At the PBE0-D3(BJ)//ωB97X-D3(BJ) level, the electron-induced loss of a singly charged oxygen cation from gas-phase SO2I2 leaving neutral SOI2 and 2 free electrons (remark: not checked against measurements) shows a minimum energy thermochemically required for the reaction at 0 K of 17.79 eV.